Simulation summary

- BaSrScNbO6 [No. 129], -1.2% uniaxial strain along [110]: PET-OMAD-S (machine-learned potential) ΔE vs. the undeformed cell 1.787 meV/atom, longitudinal stress in uniaxial tension (+) or compression (−) -3.587 GPa
- Zn2CrAs2O9 [P1]: PBE+U highest spin moment of any atom 2.200 Bohr magnetons